Compound	System	Method	Result
gaseous Fe(dmbd)(CO)3	dmbd: 2,3-dimethylbutadiene	PBE0-D3(BJ)	molecular dipole 2.97 D; HOMO energy, E$_{HOMO}$ -6.68 eV; theoretical frontier orbital energy gap 6.20 eV; ZPE correction to the electronic energy 450.3 kJ/mol; S°(298 K) 480 J/(mol K); harmonic ν̃ of the most intense IR band 2094 cm-1
gaseous TaCl4(OtBu)	name: (tert-butoxo)tetrachlorotantalum	ωB97M-V without VV10//ωB97X-D3(BJ)	μ$_{tot}$ 4.89 D
gaseous Si(OMe)3(dmp)	dmp: 3-dimethylaminopropyl	PBE0-D3(BJ)	molecular dipole 0.36 D; HOMO energy, E$_{HOMO}$ -6.11 eV; theoretical frontier orbital energy gap 5.91 eV; ZPE correction to the electronic energy 780.1 kJ/mol; S°(298 K) 573 J/(mol K); harmonic ν̃ of the most intense IR band 1215 cm-1
gaseous CoFCl2	name: dichlorofluorocobalt	ωB97M-V without VV10//ωB97X-D3(BJ)	μ$_{tot}$ 0.64 D
gaseous MoO2(OMe)2	-	PBE0-D3(BJ)	molecular dipole 3.37 D; HOMO energy, E$_{HOMO}$ -8.74 eV; theoretical frontier orbital energy gap 6.93 eV; ZPE correction to the electronic energy 236.8 kJ/mol; S°(298 K) 416 J/(mol K); harmonic ν̃ of the most intense IR band 1125 cm-1
gaseous TiCp(OMe)3	name: (cyclopentadienyl)trimethoxotitanium	ωB97M-V without VV10//ωB97X-D3(BJ)	μ$_{tot}$ 2.16 D
gaseous NbI	name: niobium monoiodide	ωB97M-V without VV10//ωB97X-D3(BJ)	μ$_{tot}$ 4.48 D
gaseous Ir(NMe2)2	name: bis(dimethylamido)iridium	ωB97M-V without VV10//ωB97X-D3(BJ)	μ$_{tot}$ 0.16 D
gaseous GeMe(OMe)3	name: trimethoxy(methyl)germane	ωB97M-V without VV10//ωB97X-D3(BJ)	μ$_{tot}$ 1.03 D
gaseous GaH2Et	name: ethyldihydridogallium	ωB97M-V without VV10//ωB97X-D3(BJ)	μ$_{tot}$ 0.75 D
isolated neutral C–Cr atom pair	μ < 0 if Cr is δ−, lowest-energy electronic solution found	scalar-relativistic r2SCAN	net electric dipole at a pair distance of 0.8 Å -1.80 D; net electric dipole at a pair distance of 0.9 Å 0.66 D; net electric dipole at a pair distance of 1 Å 2.33 D; net electric dipole at a pair distance of 1.1 Å 3.33 D; net electric dipole at a pair distance of 1.2 Å 3.70 D; net electric dipole at a pair distance of 1.3 Å 4.71 D
gaseous Sc(C5Me5)2(allyl)	from the crystal with space group I-4, 4 formula units per primitive cell, hypothetical packing copied from the Lu analogue	rev-vdW-DF2	total dipole moment μ$_{tot}$ 1.53 D; average Sc–C bond length 2.518 angstrom
gaseous Ti(CH2SiMe3)(NMe2)3	-	PBE0-D3(BJ)	molecular dipole 1.98 D; HOMO energy, E$_{HOMO}$ -6.22 eV; theoretical frontier orbital energy gap 5.67 eV; ZPE correction to the electronic energy 1002.1 kJ/mol; S°(298 K) 694 J/(mol K); harmonic ν̃ of the most intense IR band 2974 cm-1
gaseous Nb(NtBu)H	name: (tert-butylimido)hydridoniobium	ωB97M-V without VV10//ωB97X-D3(BJ)	μ$_{tot}$ 2.75 D
gaseous SbH2Et	name: ethyldihydridoantimony	ωB97M-V without VV10//ωB97X-D3(BJ)	μ$_{tot}$ 0.88 D
gaseous Ru(chd)(CO)3	name: tricarbonyl(1,3-cyclohexadiene)ruthenium	ωB97M-V without VV10//ωB97X-D3(BJ)	μ$_{tot}$ 2.22 D